Crystal  Symmetry  Theory  Result
2H-Si0.5Ge0.5  -  MACE-MPA-0 (machine-learned potential)  K0 77 GPa
ordered Cd0.4Hg0.6Se0.4Te0.2S0.4  Pm  HSE  theoretical minimum direct band gap 0.225 eV
KHBr2  I4/mcm  BEEF-vdW  average volume per atom 30.0 Å3/atom
La2Al  Pnma  PET-OMat-S (machine-learned potential)  K0 39 GPa